Computed values

## LaScBiAlO6 [R3]
revPBE results
remark: doubtful
hole eff. mass (directional harmonic avg.): 2.760 m_0

## Cd2In3AlO8 [R-3m]
DFT (PBEsol) results
remark: doubtful
hole eff. mass (directional harmonic avg.): 1.569 m_0

## MoSeTe [R3m], 2D slab, number of layers: 2
PBE+D3(BJ) results
remark: doubtful
hole eff. mass (directional harmonic avg.): 1.570 m_0

## lithium selenate [P2_1/c]
r²SCAN+rVV10 results
remark: doubtful
hole eff. mass (directional harmonic avg.): 6.522 m_0

## InGaAlN3 [P2_1]
DFT (PBEsol) results
hole eff. mass (directional harmonic avg.): 0.458 m_0

## GeCO4 [P1]
DFT (PBEsol) results
remark: doubtful
hole eff. mass (directional harmonic avg.): 4.569 m_0

## ZrSn3Se3S5 [P1]
r²SCAN+D3(BJ) results
remark: doubtful
hole eff. mass (directional harmonic avg.): 0.591 m_0

## PbCd2SeTe2 [Cm]
DFT (PBEsol) results
hole eff. mass (directional harmonic avg.): 0.461 m_0

## Ga2Al4P2SbAs3 [P1]
DFT (PBEsol) results
hole eff. mass (directional harmonic avg.): 0.217 m_0
excess enthalpy over a mechanical mixture of Cm GaAl2PAs2 and Cm GaAl2PSb2: 7.023 meV per atom

## 2H-tungsten ditelluride [P6_3/mmc], 2D slab, 1L
vdW-DF2 results
hole eff. mass (directional harmonic avg.): 0.446 m_0

## La2GaAlO6 [I4/m]
revPBE+D3(BJ) results
hole eff. mass (directional harmonic avg.): 1.218 m_0

## tetradymite-type Sb2SeTe2 [R-3m], 2D slab, number of layers: 3
PBE+D3(BJ) results
remark: doubtful: the gap is so narrow that the bands may be inverted
hole eff. mass (directional harmonic avg.): 1.600 m_0

## Al4PAs2Sb [R3m]
DFT (PBEsol) results
hole eff. mass (directional harmonic avg.): 0.266 m_0
Hill-averaged shear modulus GH: 37.12 GPa
Hill-averaged Young's modulus: 94.42 GPa
elastic modulus C11: 124.8 GPa
elastic modulus C12: 43.35 GPa

## Cu2InAlO4 [C2/m]
DFT-LDA results
remark: doubtful
hole eff. mass (directional harmonic avg.): 1.976 m_0

## K2AlBZrO6 [R3m]
DFT (PBE) results
remark: doubtful
hole eff. mass (directional harmonic avg.): 1.831 m_0

## SnSiGe4N8 [C2/m]
DFT (PBEsol) results
hole eff. mass (directional harmonic avg.): 0.767 m_0
Hill-averaged shear modulus GH: 160.3 GPa
Hill-averaged Young's modulus: 389.3 GPa
maximum zone-centre phonon frequency ω_max of the modelled cell: 821.9 cm⁻¹
excess enthalpy over a mechanical mixture of Imma SnGe2N4 and Imma SiGe2N4: 32.56 meV per atom